Calculated properties

When tetragonal AgCu2SbSe4 [I-42m, No. 121] is calculated with r²SCAN+D4, the formation energy per atom is -0.2 eV atom⁻¹.

We ran PET-OMAD-S (machine-learned potential) on orthorhombic Ga6AlN3As4 [Imm2, No. 44] and found that its atomic volume is 17 A^3/atom.